Simulation summary

## NaLiPdH4 (space group Pmmm, no. 47)
HSE06 results
atomic volume: 11.3 A^3/atom

## Cs3FeSe2I2 (space group Immm)
r²SCAN+rVV10 results
theoretical density: 4.13 g/cm3
energy relative to the most stable decomposition products: 26 meV atom⁻¹
cohesion energy: 3.31 eV/atom

## Ca2PN3 (space group Cmc2_1, no. 36)
r²SCAN results
ΔEf: -1.23 eV/atom

## scheelite ScVO4
r²SCAN results
theoretical density: 4.25 g/cm3
energy relative to the most stable decomposition products: 24 meV atom⁻¹
cohesion energy: 6.46 eV/atom
measured: ScVO4 (I41/amd): density = 3600 kg/m³, or 3.6 g/cm³